When the (010) surface of Ti2W2C3 (space group C2/m) (7.6 Å film) is calculated with DFT-r2SCAN, the γ$_{surf}$ is 3.44 J/m2.
We ran DFT (LDA) on the (010) face of monoclinic Sn$_{3}$InIr$_{2}$Ca$_{2}$ (space group Cm) (10.8 Å film) (remark: doubtful: it includes the strain energy of another functional's geometry) and found that its γ$_{surf}$ is 1.44 J/m2.
When the (110) face of cubic AlAu$_{2}$ (space group Fm-3m) (8.5 Å film) is calculated with EAM (force field), the γ$_{surf}$ is 0.59 J/m2.
We ran DFT-PBEsol on the (100) face of orthorhombic Sc$_{2}$Te$_{3}$ (space group Fddd) (6.1 Å film) and found that its γ$_{surf}$ is 0.72 J/m2.
We ran DFT-HSE06 on the (010) face of orthorhombic PdHfSi$_{2}$ (space group Pmc2$_{1}$) (20.9 Å film) (remark: doubtful: it includes the strain energy of another functional's geometry) and found that its γ$_{surf}$ is 2.56 J/m2.
We ran DFT-r2SCAN on the (010) face of orthorhombic AlIr$_{2}$Mg$_{2}$ (space group Immm) (11.1 Å film) and found that its γ$_{surf}$ is 2.19 J/m2.
When the (110) face of orthorhombic Al$_{5}$Cu (space group Pmmm) (6.7 Å film) is calculated with DFT-r2SCAN, the γ$_{surf}$ is 0.87 J/m2.
When the (11-20) surface of Mg4Au3Cu (space group R-3m) (6.8 Å film) is calculated with MACE-MPA-0 (machine-learned potential), the γ$_{surf}$ is 0.76 J/m2.
When the (010) face of monoclinic Cu$_{2}$Mg$_{2}$Ca (space group C2/m) (8.1 Å film) is calculated with rev-vdW-DF2 (remark: doubtful: it includes the strain energy of another functional's geometry), the γ$_{surf}$ is 0.91 J/m2.
We ran DFT-PBEsol on the (110) surface of Au5In (space group P2/m) (8.5 Å film) (remark: doubtful: the cells may differ in a second way, such as a distortion that only some of them made, so their differences needn't come from the stated change) and found that its γ$_{surf}$ is 0.93 J/m2.
We ran PET-OMat-S (machine-learned potential) on the (010) surface of Ti3VC2N2 (space group C2/m) (6.0 Å film) and found that its γ$_{surf}$ is 2.70 J/m2.
We ran DFT-HSE06 on the (110) face of tetragonal AgRh$_{2}$Si (space group P4/mmm) (8.1 Å film) (remark: doubtful: it includes the strain energy of another functional's geometry) and found that its γ$_{surf}$ is 1.69 J/m2.